Simulation summary

La2PdO2(1 0 1) surface in I4/mmm, 11.3 Å film
functional: HSE06
conduction band minimum below the vacuum level: 2.0 eV

Co2Pt2Ni3(1 0 0) surface in C2/m, 4.0 Å film
functional: r2SCAN
average DOS within approximately ±0.2 eV of the Fermi level: 0.785 states/eV per atom
spin polarization around the Fermi energy: -65.11 %
highest spin moment of any atom: 2.192 μB